Within DFT (PBEsol), AlGa₃P₂Sb₂ in P3m1, trigonal (-2% uniaxial strain along [11-20]) is found to have an average volume per atom of 24.0 Å^3/atom.
ZnBeTe₂ in Pmc2₁, orthorhombic was studied in DFT (PBEsol), where its lowest zone-centre optic mode frequency (negative when imaginary) equals 46.74 cm⁻¹, its mean electronic dielectric constant ε∞ equals 8.147, its direction-averaged lattice contribution to the thermal conductivity at 300 K equals 17.91 W m-1 K-1, its isotropic average of the lattice thermal conductivity tensor at 300 K in the absence of isotopic disorder equals 19.07 W m-1 K-1 and its long-wavelength index of refraction (isotropic average) equals 2.854.
1T-MnSe2 in P-3m1 (+1.5% biaxial strain in the (0001) plane) was studied in r2SCAN meta-GGA, where its density of states within about 0.2 eV of the Fermi energy equals 0.278 states/eV per atom, its average vF equals 4.779 10⁵ m/s, its spin polarization P close to the Fermi level equals 77.97 % and its largest atomic spin magnetic moment equals 3.485 μB. As measured, unstrained MnSe2 (pyrite, Pa-3) has an ordered moment of 5 μB (for Mn).
Sn₂Y₄N in I4/mmm, tetragonal was studied in DFT-LDA, where its density of states within about 0.2 eV of the Fermi energy equals 0.830 states/eV per atom.
Within r2SCAN meta-GGA, MoC in Cmcm, orthorhombic is found to have a unit-cell parameter a of 3.025 Å, a b-axis length of 9.969 Å, a c-axis length of 2.986 Å, a mass per unit volume of 7.965 g/cm3, an average distance from each atom to its closest neighbor of 2.130 Å and a shortest bond length from Mo to its first coordination sphere of 2.130 Å. Experiment gives MoC (γ, hexagonal, P-6m2) a density of 8.65 g/cm³.
Within HSE06 hybrid DFT, ZnPtAuSc in F4̄3m, cubic is found to have an average volume per atom of 16.8 Å^3/atom.
LaLi₂AgP₂ in P3̄m1, trigonal was studied in r2SCAN meta-GGA (remark: doubtful), where its orientationally averaged effective hole mass (harmonic average) equals 0.440 m_0.
Al₄RhIr in C2/m, monoclinic was studied in r2SCAN meta-GGA, where its formation enthalpy equals -0.83 eV/atom.
AuBa₂O₂Br in R3̄m, rhombohedral was studied in DFT (PBEsol), where its K0 equals 46 GPa.
Within BEEF-vdW, InCu₄Pd in F4̄3m, cubic is found to have a density of states within about 0.2 eV of the Fermi energy of 0.324 states/eV per atom.
Within DFT (PBEsol), Al₃GaSc₂ in R3̄m, rhombohedral is found to have a formation enthalpy of -0.53 eV/atom.
Al₂O₃ in R3m, rhombohedral (-1.2% biaxial strain in the (10-10) plane) was studied in PET-MAD-S 1.6+D3(BJ) (machine-learned potential), where its strain energy per atom equals 3.076 meV atom⁻¹ and its half-trace of the in-plane stress tensor (compression negative) equals -4.620 GPa.
Within DFT-LDA, FeYB in P4/nmm, tetragonal (remark: doubtful: the result may owe much to the strain of another method's geometry) is found to have a spin polarization P close to the Fermi level of -27.51 % and a largest atomic spin magnetic moment of 1.212 μB.
Within r2SCAN+rVV10, Ti₄HfS₁₀ in C2/m, monoclinic is found to have an average volume per atom of 19.9 Å^3/atom.
Within r2SCAN meta-GGA, TaSrNO₂ in I4cm, tetragonal is found to have a direction-averaged lattice contribution to the thermal conductivity at 300 K of 8.269 W m-1 K-1, a basal-plane (⊥ c) lattice thermal conductivity at T = 300 K of 8.748 W m-1 K-1 and an isotropic average of the lattice thermal conductivity tensor at 300 K in the absence of isotopic disorder of 8.285 W m-1 K-1.
In₂TeS in R3m, rhombohedral was studied in DFT (PBEsol), where its calculated band gap equals 0.00 eV.
Within DFT (PBEsol), RhLa₂ in R3̄m, rhombohedral is found to have a formation enthalpy of -0.48 eV/atom.
NiSbTe in Pmn2₁, orthorhombic was studied in PET-OMat-S (machine-learned potential), where its average volume per atom equals 22.3 Å^3/atom.
TiVP in P-62m was studied in DFT (PBEsol) (remark: without LO-TO splitting), where its highest-frequency Γ mode without LO–TO splitting equals 479 cm⁻¹.
Within r2SCAN meta-GGA, La₂AsTe in R3̄m, rhombohedral (-1% biaxial strain in the (11-20) plane) is found to have an average volume per atom of 31.6 Å^3/atom.
CuTa₈ in I4/mmm, tetragonal was studied in DFT (PBEsol), where its stiffness matrix element C33 equals 277.1 GPa, its stiffness matrix element C44 equals 81.01 GPa, its Poisson's ratio (Voigt–Reuss–Hill average) equals 0.351, its longitudinal acoustic velocity (polycrystalline average) equals 4.207 km/s, its transverse sound velocity vt of the polycrystalline aggregate equals 2.016 km/s and its Debye temperature from elastic wave velocities equals 262.1 K.
Within r2SCAN meta-GGA, In3AlAs2Sb2 in Pmm2 (remark: doubtful: the gap is so narrow that the bands may be inverted) is found to have a me* of 0.03 m_0.
Pb₂AuNi in P3̄m1, trigonal (-3.6% biaxial strain in the (10-10) plane) was studied in PET-MAD-S 1.6 (machine-learned potential), where its average volume per atom equals 21.2 Å^3/atom.
In₂LuLa₅N₂ in I4/mmm, tetragonal was studied in HSE06 hybrid DFT, where its stiffness matrix element C33 equals 138.3 GPa, its stiffness matrix element C44 equals 53.93 GPa, its Poisson's ratio (Voigt–Reuss–Hill average) equals 0.227, its longitudinal acoustic velocity (polycrystalline average) equals 4.419 km/s, its transverse sound velocity vt of the polycrystalline aggregate equals 2.628 km/s and its Debye temperature from elastic wave velocities equals 292.4 K.
Within r2SCAN+rVV10, Ni₂RuY₃ in P4/mmm, tetragonal is found to have a formation enthalpy of -0.35 eV/atom.
Within mBEEF, CaSr₂BaSe₄ in P2/m, monoclinic (-2% uniaxial strain along [100]) is found to have an average volume per atom of 31.4 Å^3/atom.
Within HISS, Si₇Ge₉ in P3m1, trigonal (+0.8% uniaxial strain along [0001]) is found to have a calculated minimum direct energy gap of 1.371 eV, a strain energy per atom of 0.883 meV atom⁻¹ and a σ_uniaxial (tensile > 0) of 1.660 GPa.
Tl₂KRbS₂ in Pm, monoclinic was studied in BEEF-vdW, where its E_mix (ref. RbTlS and KTlS, both P3m1) equals 0.825 meV atom⁻¹.
Within DFT-LDA, ScCo2Pb in Fm-3m is found to have a net magnetization of 0.26 μB/atom.
Within rVV10, HfSnS₂Se₂ in P3m1, trigonal is found to have a formation enthalpy of -0.93 eV/atom.
ZnRh₅ in P4/mmm, tetragonal was studied in HSE06 hybrid DFT (remark: without LO-TO splitting), where its highest-frequency Γ mode without LO–TO splitting equals 237 cm⁻¹.
GaIn₅NP₄As in R3, rhombohedral was studied in LC-ωPBE, where its E_mix (ref. In₆NP₄As and Ga₆NP₄As, both R3) equals -18.48 meV atom⁻¹.